crystal, space group, system, functional, remark, result
ordered Mg0.25Cd0.75S0.25Se0.75, R3m, biaxially strained by -1% in the (0001) plane, PET-OMat-S (machine-learned potential), -, "total energy per atom referenced to zero strain 1.406 meV per atom; average in-plane normal stress (+ tensile, − compressive) -0.821 GPa"
ScRh2NiB, P4/mmm, -, r²SCAN, -, formation energy from the elements -0.8 eV atom⁻¹
AuIn2Pd2Sb, R-3m, -, GGA-PBEsol, -, lowest zone-centre optic mode frequency (negative when imaginary) 40.47 cm^-1; phonon-limited basal-plane resistivity at 300 K 25.30 micro-ohm cm; e-ph resistivity at 300 K (I ∥ c) 66.00 micro-ohm cm; λep 1.282; mean free path of electrons at 300 K 4.278 nm
BaCuGa, P4/nmm, -, r²SCAN, doubtful: it relaxed to a cell whose proportions differ from the given one's by over 8%, formation energy from the elements -0.3 eV atom⁻¹
Mo3SnS7Te, P3m1, +0.5% uniaxial strain along [1-100], optB88-vdW, -, average DOS within approximately ±0.4 eV of the Fermi level 0.098 states/eV per atom
GaAl2Bi3, Imm2, -, M11, -, computed direct band gap 2.754 eV
TiIrBi, F-43m, -, GGA-PBEsol, doubtful, static εr 30
LiIrSe2, P-3m1, -, DFT-LDA, -, electron effective mass 0.29 m_e